DFT results

SrAgOF [P4/nmm, no. 129], under 2 GPa pressure; PET-OMat-S (machine-learned potential); lowest zone-center optical phonon frequency (negative if imaginary): -129.4 cm⁻¹
NaO [Immm, no. 71], biaxially strained by -2.4% in the (010) plane; GGA-PBE; lowest zone-center optical phonon frequency (negative if imaginary): 204.1 cm⁻¹; ε∞ (isotropic average): 2.392; static refractive index n(0) averaged over directions: 1.546